Calculated properties

4H-Cu (P63/mmc) was studied in r2SCAN, where its small-sphere absorption in water over the 400–700 nm range equals 23 μm²/μm³ and its small-sphere absorption in water over the 700–1350 nm range equals 2.9 μm²/μm³.
Within r²SCAN+rVV10, SnAs2 (Pbam) is found to have an energy above the ground-state hull of 18 meV atom⁻¹, an energy of cohesion of 3.25 eV per atom, a mass density of 5.48 g/cm^3 and a formation energy per atom including spin-orbit coupling of -0.052 eV per atom.
Within r²SCAN+rVV10, Ba4AsSe3 (Pm-3m) is found to have a NN Ba–As separation of 3.31 Å and a NN Ba–Se separation of 3.31 Å.
Within r2SCAN, CaSrGe3 (Cmcm) is found to have a V_zz(Sr) of -2.84 ×10²¹ V/m², a η of the EFG at Sr of 0.24, an absolute value of eQV_zz/h at the strontium nucleus of 21.0 MHz, a Sr NQR frequency ν_NQR (highest line) of 3.48 MHz, a V_zz(Ca) of 0.63 ×10²¹ V/m² and a η of the EFG at Ca of 0.72.
Within r2SCAN, Cr2AgYO8 (I-4) is found to have an electron occupation of the 2p subshell per oxygen atom of 4.7 and an O 2p-band center vs. VBM (occupied states) of -3.11 eV.
Bi2Ba2O7 (Imma) was studied in r2SCAN, where its m_e* along c equals 0.32 m_e, its electron effective mass along b equals 0.33 m_e and its electron effective mass m_e* along the a direction equals 0.40 m_e.
Within r²SCAN+rVV10, SnHgCu2Te2Se2 (Fmm2) is found to have a solar absorptance of an opaque sample of 66 %, a daylight transmittance of a 10 nm film of 47 %, a width of the hyperbolic frequency range of 0.00 eV and an average interband ε₂ between 800 and 2500 nm of 7.9.
Ta3AgBa4O12 (Im-3m) was studied in r2SCAN, where its energy above the ground-state hull equals 82 meV atom⁻¹, its energy of cohesion equals 6.44 eV per atom, its mass density equals 7.93 g/cm^3 and its formation energy per atom including spin-orbit coupling equals -2.987 eV per atom.
C4H12Si (Pnma) was studied in r²SCAN+rVV10, where its electron occupation of the 3p subshell per silicon atom equals 1.9, its electron occupation of the 2p subshell per carbon atom equals 3.7, its C 2p-band center vs. VBM (occupied states) equals -2.35 eV, its electron occupation of the 1s subshell per hydrogen atom equals 0.8 and its H 1s-band center vs. VBM (occupied states) equals -4.85 eV.
Within r2SCAN, Pd2Mg2Si3 (C2/m) (remark: metallic, and in good metals electrons carry most of the heat) is found to have a bulk-to-shear modulus ratio of 2.65, a speed of longitudinal sound waves of 5.84 km/s, a shear-wave speed c_s of 2.93 km/s, an average sound speed v_avg of 3.28 km/s, a Debye temperature of 389 K and a minimum lattice contribution to the thermal conductivity of 1.0 W/(m K).
La5MnOs3O16 (P-1) was studied in r²SCAN+U shifted to the HSE06 gap, where its theoretical E_onset − E_g equals 0.41 eV, its optical absorption edge at 10 μm⁻¹ (direct transitions only) equals 2.45 eV, its α at 589 nm (direct transitions only) equals 0.16 per μm and its theoretical maximum power conversion efficiency of a 0.5 μm thick solar cell from direct absorption equals 14.6 %.
copper hydrogen selenite (P21/c) was studied in r2SCAN, where its elastic tensor component C46 equals 10.1 GPa.
In2Rh4YLa (P-6m2) was studied in r2SCAN, where its formation energy per atom equals -0.7 eV per atom.
Within r²SCAN+rVV10, SnPuRb2Te4 (P2/m) is found to have a Pu-site μ_spin magnitude (incl. SOC) of 4.59 Bohr magnetons and a total spin magnetization with SOC of 4.36 μB per formula unit.
Within r2SCAN, Ni4InSb12 (Im-3) is found to have an imaginary part of the dielectric constant due to interband transitions at 0.5 eV of 90, an imaginary part of the dielectric constant due to interband transitions at 0.75 eV of 54, an imaginary part of the dielectric constant due to interband transitions at 1 eV of 37, an imaginary part of the dielectric constant due to interband transitions at 1.25 eV of 31, an imaginary part of the dielectric constant due to interband transitions at 1.5 eV of 32 and an imaginary part of the dielectric constant due to interband transitions at 2 eV of 29.
Within r2SCAN, GaMnFe2 (P4/mmm) is found to have a Fe-3d N(E_F) per eV per Fe atom of 0.65, a Mn-3d N(E_F) per eV per Mn atom of 0.61, a Ga-4s N(E_F) per eV per Ga atom of 0.031 and a Ga-4p N(E_F) per eV per Ga atom of 0.20.
RbMoO2(AsO4) (Fddd) was studied in r2SCAN, where its NN As–O separation equals 1.66 Å, its NN Mo–O separation equals 1.70 Å and its NN Rb–O separation equals 2.99 Å.
Within r²SCAN+rVV10, Li2Fr2P2Se6 (C2/m) is found to have a V_zz(P) of 0.34 ×10²¹ V/m² and a η of the EFG at P of 0.21.
Sc3PtC4 (Immm) was studied in r2SCAN, where its Bader volume averaged over Sc sites equals 9.6 Å^3, its Bader volume averaged over Pt sites equals 17.5 Å^3 and its Bader volume averaged over C sites equals 12.0 Å^3.
V2InO6 (C2) was studied in r²SCAN+U, where its net magnetic moment μ equals 0.1 μB/atom.
CrBON (Pmc21) was studied in r2SCAN, where its V/N equals 8 Å3/atom.
Within r2SCAN, CuPtHfMg (F-43m) is found to have a small-sphere absorption in water over the 400–700 nm range of 23 μm²/μm³ and a small-sphere absorption in water over the 700–1350 nm range of 6.2 μm²/μm³.
KV(SO4)2 (C2/m) was studied in r²SCAN+U, where its bulk-to-shear modulus ratio equals 1.57, its speed of longitudinal sound waves equals 5.05 km/s, its shear-wave speed c_s equals 2.96 km/s, its average sound speed v_avg equals 3.29 km/s, its Debye temperature equals 407 K and its minimum lattice contribution to the thermal conductivity equals 1.1 W/(m K).
UCaO3 (Pmma) was studied in r²SCAN+U, where its net magnetic moment μ equals 0.0 μB/atom.
Within r2SCAN, Au4YLa3 (P4/mmm) (remark: metallic, and in good metals electrons carry most of the heat) is found to have a bulk-to-shear modulus ratio of 3.51, a speed of longitudinal sound waves of 3.19 km/s, a shear-wave speed c_s of 1.45 km/s, an average sound speed v_avg of 1.63 km/s, a Debye temperature of 165 K and a minimum lattice contribution to the thermal conductivity of 0.39 W/(m K).
Zn6Pt4Ba (P-6m2) was studied in r2SCAN, where its theoretical energy gap equals 0.0 eV.
Within r2SCAN, HfMgSc2 (R-3m) is found to have a Sc-3d N(E_F) per eV per Sc atom of 0.76 and a Hf-5d N(E_F) per eV per Hf atom of 0.85.
Within r2SCAN, Ir5MoV4 (P4/mmm) is found to have an imaginary part of the dielectric constant due to interband transitions at 0.5 eV of 38, an imaginary part of the dielectric constant due to interband transitions at 0.75 eV of 33, an imaginary part of the dielectric constant due to interband transitions at 1 eV of 33, an imaginary part of the dielectric constant due to interband transitions at 1.25 eV of 28, an imaginary part of the dielectric constant due to interband transitions at 1.5 eV of 31 and an imaginary part of the dielectric constant due to interband transitions at 2 eV of 37.
Within r²SCAN with spin–orbit coupling, Sc2CHF (P3m1) is found to have a r2SCAN-calculated gap including spin-orbit effects of 1.33 eV.
Sr8Ba (I4/mmm) was studied in r2SCAN, where its Bader volume averaged over Ba sites equals 52.1 Å^3 and its Bader volume averaged over Sr sites equals 59.2 Å^3.
Within r2SCAN, Pt4RuW5 (P4/mmm) is found to have a NN W–Ru separation of 2.71 Å, a closest Pt–Pt contact distance of 2.73 Å and a closest W–W contact distance of 2.73 Å.
Within r²SCAN+rVV10 shifted to the HSE06 gap, KLiIrCl6 (P-31c) is found to have a RI (long-wavelength limit) of 2.13, an electronic part of the relative permittivity (ε_el) of 4.56, an index of refraction at 589 nm of 1.71, a birefringence in the long-wavelength limit of 0.301, an optical anisotropy Δn (589 nm) of 0.375 and an optical absorption edge at 1 μm⁻¹ (direct transitions only) of 1.29 eV.